Calculated properties

Formula & Symmetry & Case & Method & Remark & Classical e⁻ capture barrier (CCD curve crossing, q$_{initial}$ = 0) [eV] & E$_b$ (Marcus), electron capture, q = 0 [eV] \\
\hline
monoclinic hafnium oxide & P2$_1$/c, no. 14 & F in an interstitial position, net spin 1 μB at charge 0 and 0 μB at charge -1, in a metastable form at charge -1 & DD-r2SCAN & such barriers missed their lab check, and real ones can be far lower & 0.72 & 0.97 \\